Calculated properties

PBE gives the (110) surface of zinc-blende indium nitride (5.3 Å thin film) an electron affinity (EA) of 4.6 eV. When InN (P63mc) is measured, the electron affinity is 5.8 eV (approximate).
WC gives the (112̄0) surface of In₅P₂AsSb₂ in R3m (8.7 Å thin film) an electron affinity (EA) of 3.8 eV.